Calculated properties

crystal, symmetry, system, method, remark, result, measured
ordered Ba0.875Sr0.125O, "P-6m2, #187", -, PBEsol+D3(BJ), -, heat of formation -2.88 eV/atom, -
TlGaCl3F3, "P1, #1", -, TM, -, "E_mix (ref. TlGaF6 and TlGaCl6, both R-3) 30.88 meV per atom", -
MgCu2SiSTe3, Cm, -, DFT (LDA), -, heat of formation -0.36 eV/atom, -
InAl4NAs4, Imm2, -, MS-B86bl, -, average electron effective mass 0.10 m₀, -
BaTlO6I, "P312, #149", -, DFT-r2SCAN, -, a 5.574 Å; unit cell dimension c 5.606 Å; theoretical density 6.215 g/cm³; mean distance to the closest neighbouring atom 2.025 Å, -
Ba2AuO2I, "R-3m, #166", -, PBEsol+D3(BJ), -, calculated lowest direct band-gap energy E_dir 2.206 eV, -
ZrV3C4, "Pm-3m, #221", -, DFT-r2SCAN, -, bulk elastic modulus 278 GPa, -
SrMn2Sn2, "I4/mmm, #139", -, PET-OMat-S (machine-learned potential), doubtful: the cell is unstable against strain in DFT, arithmetic mean of the Voigt and Reuss shear moduli 21.64 GPa; isotropic Young's modulus in the Voigt–Reuss–Hill (VRH) scheme 54.61 GPa; Poisson's ratio (Voigt–Reuss–Hill average) 0.262; longitudinal acoustic velocity (polycrystalline average) 3.389 km s⁻¹; polycrystalline transverse sound velocity 1.925 km s⁻¹; Debye temperature derived from elastic moduli 218.7 K, -
KGeO6I, "P312, #149", -1.2% uniaxial strain along [1-100], DFT-PBEsol, without LO-TO splitting, top zone-centre optical mode 692 cm-1, -
AgHg2InSeS3, Cm, -, DFT-r2SCAN, -, heat of formation -0.40 eV/atom, -
NbRhCu4, "F-43m, #216", at 9 GPa, DFT-PBEsol, without LO-TO splitting, top zone-centre optical mode 425 cm-1, -
CaPb2BrCl5, "Cm, #8", -, r2SCAN50, -, calculated band gap Eg 7.28 eV, -
BaCuSnGe2, I4mm, -, LAK, doubtful: it includes the strain energy of another functional's geometry, heat of formation -0.24 eV/atom, -
Pt, "P6_3/mmc, #194", -, DFT (LDA), -, "density of states within about 0.2 eV of the Fermi energy 1.776 states/eV per atom; average electron speed at the Fermi level 3.354 10⁵ m/s; Drude plasma energy ħω_p averaged over directions 6.860 eV; ħω_p,ab 7.666 eV; c-axis unscreened plasma energy 4.864 eV; ρ0λ averaged over transport directions 4.574 10⁻¹⁶ Ω m²", "Pt (Fm-3m): plasma energy 6.6 eV (300 K, infrared Drude fit)"
In2GaF5, "I4mm, #107", -1% uniaxial strain along [110], DFT-r2SCAN, -, calculated band gap Eg 2.74 eV, -
Ga5Al3Sb4As4, "Amm2, #38", -, DFT-PBEsol, -, calculated band gap Eg 0.19 eV, -